Calculated properties

PET-OMAD, quasi-harmonic to first order (on a structure that the potential relaxed and DFT didn't) run on IrBi2 (P21/c) finished: orientationally averaged coefficient of linear thermal expansion α at 300 K from a machine-learned interatomic potential = 10.0 ppm/°C, average linear CTE (300–1000 K, MLIP) = 10.2 ppm/°C, Grüneisen γ (300 K, ML potential) = 1.75
a learned potential, quasi-harmonic to first order, on a structure that the potential relaxed and DFT didn't run on Cs4HgBi2 (R-3m) finished: orientationally averaged coefficient of linear thermal expansion α at 300 K from a machine-learned interatomic potential = 24.7 ppm/°C, Grüneisen γ (300 K, ML potential) = 1.08, αV KT (300 K, ML potential) = 0.81 MPa/K, axial thermal expansivity along a at T = 300 K using a machine-learned force field = 32.2 ppm/°C, linear thermal expansion coefficient along the b axis at 300 K from a machine-learned potential = 32.2 ppm/°C, linear thermal expansion coefficient αc at 300 K calculated with a machine learning interatomic potential = 9.7 ppm/°C
a learned potential, quasi-harmonic to first order, on a structure that the potential relaxed and DFT didn't run on VBO4 (I41/amd) finished: orientationally averaged coefficient of linear thermal expansion α at 300 K from a machine-learned interatomic potential = 4.0 ppm/°C, average linear CTE (300–1000 K, MLIP) = 6.0 ppm/°C, Grüneisen γ (300 K, ML potential) = 1.05, αV KT (300 K, ML potential) = 3.20 MPa/K, axial thermal expansivity along a at T = 300 K using a machine-learned force field = 4.6 ppm/°C, linear thermal expansion coefficient along the b axis at 300 K from a machine-learned potential = 4.6 ppm/°C
a learned potential, quasi-harmonic to first order, on a structure that the potential relaxed and DFT didn't run on Mg2CdF6 (P-31m) finished: orientationally averaged coefficient of linear thermal expansion α at 300 K from a machine-learned interatomic potential = 8.7 ppm/°C, average linear CTE (300–1000 K, MLIP) = 10.6 ppm/°C, Grüneisen γ (300 K, ML potential) = 0.83, αV KT (300 K, ML potential) = 2.37 MPa/K, axial thermal expansivity along a at T = 300 K using a machine-learned force field = 9.2 ppm/°C, linear thermal expansion coefficient along the b axis at 300 K from a machine-learned potential = 9.2 ppm/°C